r2SCAN meta-GGA predicts that Sc3CuO in Pm-3m has a density ρ of 4.411 g/cc, a mean nearest-neighbor separation of 2.340 Å, an a-axis length of 4.322 Å and an average of the 12 shortest interatomic distances from the Cu site of 3.056 Å. HSE06 hybrid DFT predicts that Ru2O3 in C2/c (in the Nb2O3 lattice) has an electronic density of states near the Fermi level (within about 0.2 eV) of 0.143 states/eV per atom. r2SCAN+rVV10 gives LaYCo in Immm (+0.8% uniaxial strain along [100]) an electronic density of states near the Fermi level (within about 0.2 eV) of 0.832 states/eV per atom, an E_strained − E_unstrained of 0.411 meV per atom and an applied uniaxial stress (σ > 0 for tension) of 0.591 GPa. r2SCAN meta-GGA predicts that CsCdP in P4/nmm has a minimum optical phonon frequency ω_min at the Γ point (imaginary modes negative) of 57.39 cm-1.